DFT results

Calculations on the Ni_V defect in VNbO4 (vanadium niobium oxide) (space group C2/c) (on 1 of 4 sublattice sites) with r²SCAN+rVV10 yield a net spin magnetization integrated over the cell of 7 μ_B and a maximum site-projected spin moment of 1.648 μ_B.
Calculations on AuNiSb (space group F-43m) with PBEsol+DMFT yield a largest paramagnetic-state d-shell local moment at long times of 0.080 μ_B, a largest equal-time local magnetic moment of any d shell of 0.961 μ_B and a quasiparticle mass renormalization of 1.257.
Calculations on the P_As defect in B3As2Sb (space group I-4m2) (on 1 of 10 sublattice sites) with HSE yield a calculated widest band gap in the vicinity of the Fermi level of 1.430 eV and a calculated gap between the highest occupied and lowest unoccupied levels of 1.430 eV.
With DFT-LDA, we obtain for the (001) surface of Ba2CoN2 (space group I4/mmm) (12.7 Å film) a magnetic moment per atom of 0.20 Bohr magnetons per atom.
Calculations on the (11-20) surface of Rh3Co4 (space group R-3m) (3.9 Å film) with GGA-PBEsol yield a workfunction of 4.42 eV.
With GGA-PBEsol, we obtain for ScRuPb2O6 (space group P21/c) (remark: not the ground state) a unit-cell edge length a of 5.665 Å, a lattice constant b of 5.624 Å and a c-axis length of 9.728 Å.
With HSE, we obtain for Tl2InTiCl6 (thallium indium titanium chloride) (space group R-3) a maximum site-projected spin moment of 0.898 μ_B.
Calculations on the V_Si^{×} defect in CaSiF6 (calcium hexafluorosilicate) (space group Fm-3m) (calculated in a cell of 32 atoms) with TASK yield a net spin magnetization integrated over the cell of 4 μ_B and a maximum site-projected spin moment of 0.619 μ_B.
Calculations on a neutral B interstitial in NiAgCu6 (space group Pm) (32-atom cell) with HSE yield a density of states within about 0.4 eV of the Fermi energy of 0.251 states/eV per atom.
With GGA-PBEsol, we obtain for the Mg-La-Pd-In compound MgLaPd4In2 (space group R-3m) (remark: without LO-TO splitting) a highest Γ-point phonon frequency of 307 cm^-1.
Calculations on the Zr_Hf defect (site 1 of 3) in Hf3SnO8 (hafnium tin oxide) (space group P2) (on 1 of 6 sublattice sites) with HSE yield a calculated widest band gap in the vicinity of the Fermi level of 5.441 eV and a calculated gap between the highest occupied and lowest unoccupied levels of 5.441 eV.
Calculations on the (100) surface of YTaGe (space group P4/nmm) (6.0 Å film) with vdW-DF3-opt1 yield a workfunction of 3.90 eV.